Calculated properties

Within HSE06 on r2SCAN geometries, an In atom (neighbours O at 2.05, 2.13, 2.13, 2.15 and 2.20 Å; nearest metal Zn at 2.92 Å; 4.19 Å from the defect) at an O vacancy (charge +1; the missing O was bonded to 2 In, 1 Ga and 1 Zn; nearest metals Ga at 2.1 Å, In at 2.1 Å, Zn at 2.6 Å, In at 2.6 Å and Zn at 3.5 Å) in a-InGaZnO4 (low density, 4.75 g/cc) (remark: a learned potential made the glass; this form is never the stable one in HSE06) is found to have a local s spin magnetization inside the PAW sphere of 0.003 electrons, a p-electron spin moment of the atom within its PAW sphere of 0.000 electrons and a d component of the site-projected spin magnetisation (PAW sphere) of 0.000 electrons.